First-principles data

Crystal	Symmetry	Functional	Volumetric mass density [g/cm3]	Mean nearest-neighbor separation [Å]	Unit-cell edge length a [Å]	Average nearest-neighbor distance at the 12-coordinate In site [Å]
InAlO₃	Pm3̄m	GGA-PBEsol	6.340	1.991	3.677	2.600